First-principles data

Crystal & System & Method & Remark & Indium 3d core-level binding energy minus its mean value in the film without defects [eV] \\
\hline
amorphous form of InGaZnO4 & In atom (with a share of the trapped electrons; neighbours O at 2.20, 2.20, 2.21 and 2.29 Å; nearest metal Zn at 2.64 Å; 1.67 Å from the defect) at an O vacancy (charge 0; the missing O was bonded to 1 In, 1 Ga and 2 Zn; nearest metals In at 1.7 Å, Zn at 1.9 Å, Zn at 2.1 Å, Ga at 2.6 Å and In at 3.3 Å) & HSE06 ΔSCF on r²SCAN geometries & not checked against measurements; a learned potential made the glass & -0.80 \\